formula, symmetry, system, functional, workfunction [eV], lab value
antiperovskite GaFe₃C(112̄0), -, -, r2SCAN, 4.4, -
Mo₂C(111), Pbcn, -, r2SCAN, 3.9, Mo2C (phase not stated): work function 4.74 eV
RhTiAs(112), Pnma, -, r2SCAN, 4.4, -
orthorhombic Fe₃B(210), Pnma, -, r2SCAN, 3.7, -
BiNbTi₂(102), P4₂/mmc, -, r2SCAN, 3.8, -
Fe₅DyB₂(130), Immm, -, r2SCAN, 4.0, -
Fe₄MnSi₃(010), Amm2, -, r2SCAN, 4.8, -
Cu₂LaSb₂(110), P4/nmm, -, r2SCAN+rVV10, 3.8, -
Fe₈Si(301), I4/mmm, -, r2SCAN, 4.8, -
Sr2InGe, P21/m, (10-2) surface, r2SCAN+rVV10, 2.9, -
TiHf₂C₂(201̄), C2/m, -, r2SCAN, 3.9, -
CaRh3Ge7, R-3c, (10-10) surface, r2SCAN+rVV10, 4.4, -
FeRu₂Si(331), Fm3̄m, -, PBEsol, 4.8, -
ε-Fe₃Ge(0001), -, -, r2SCAN, 4.7, -
InY₄Li₂Ge₄(311), C2/m, -, r2SCAN, 3.6, -
Al₂CoFe₄(101̄7), R3̄m, -, r2SCAN, 4.7, -
Ga₂Zr₂Sc(100), P4/mbm, -, r2SCAN, 3.7, -
Al₇Ag₄Ca₃(201̄), C2/m, -, r2SCAN, 4.0, -
Ni₂Co₃Y(131), Cmmm, -, r2SCAN, 4.0, -
VPd6Al, P4/mmm, (113) surface, r2SCAN, 4.7, -
TlEr₃S(103), Pnma, -, r2SCAN, 3.3, -
AlYGe(001), Cmcm, -, r2SCAN, 4.0, -
Al₂Y₂Ge₃(311), C2/m, -, r2SCAN, 3.9, -
Ni₄DySi(221), Cmmm, no spin, r2SCAN, 3.9, -
MoTa₆(311̄), C2/m, -, r2SCAN, 4.8, -
Pd₂Sr₃(001), I4/mmm, -, r2SCAN+rVV10, 3.1, -
Cu₄CaP₂(0001), R3̄m, -, r2SCAN, 3.8, -
Zr3Bi2Sb, Cmcm, (041) surface, r2SCAN+rVV10, 4.2, -
Dy2NiAs2, P63/mmc, "(10-13) surface, no spin", r2SCAN, 4.0, -
AlTc₂(103), I4/mmm, -, PBEsol, 4.9, -
LaRhIn5, P4/mmm, (101) surface, r2SCAN, 3.2, -
Mo₈W₂Nb(101̄), C2/m, -, r2SCAN, 4.3, -